compound	case	method	remark	result
a free-standing (010) film of 6 cation layers cut from polar orthorhombic (Pca21) Hf0.5Zr0.5O2	polar axis c, Hf and Zr in alternate planes, with 2 NH3 taken up on each face per 27 Å² cell	r2SCAN on r2SCAN+rVV10 geometries	not checked against measurements; the bare film is only metastable	reaction energy per NH<sub>3</sub> taken up by the bare film (negative if exothermic) -1.222 eV
a free-standing (100) film of 6 cation layers cut from non-polar orthorhombic (Pbcn) ZrO2	indexed on a 5.0 × 5.6 × 5.2 Å cell, with 1 × (O replaced by 2 F) on each face per 29 Å² cell	LDA on r2SCAN+rVV10 geometries	not checked against measurements; the Pbcn crystal isn't quite a minimum; the bare film is only metastable	formation energy of the F-substituted slab from the clean slab and HF with loss of H<sub>2</sub>O, per O replaced by 2 F (negative if favourable) -3.072 eV